DFT results

[DFT (PBE)] ScCu2AlO4 (P-3m1): Hill shear modulus = 55.92 GPa, E_Hill = 148.9 GPa, elastic stiffness constant C11 = 216.1 GPa, elastic stiffness constant C12 = 75.04 GPa, elastic stiffness constant C13 = 94.77 GPa
[MACE-MPA-0 (machine-learned potential)] NbSiC2 (P63mc): Hill shear modulus = 58.61 GPa, E_Hill = 156.9 GPa, elastic stiffness constant C11 = 270.2 GPa, elastic stiffness constant C12 = 119.0 GPa, elastic stiffness constant C13 = 128.2 GPa, elastic stiffness constant C33 = 188.9 GPa
[PET-OMat-S (machine-learned potential)] ordered RuPdGe0.5Si1.5 (Pm): Hill shear modulus = 73.13 GPa, E_Hill = 190.0 GPa
[PET-OMat-S (machine-learned potential)] niobium iron antimonide half-Heusler: Hill shear modulus = 88.31 GPa, E_Hill = 220.2 GPa, elastic stiffness constant C11 = 310.1 GPa, elastic stiffness constant C12 = 62.06 GPa, elastic stiffness constant C44 = 70.17 GPa, Poisson's ratio νH in the Hill approximation = 0.246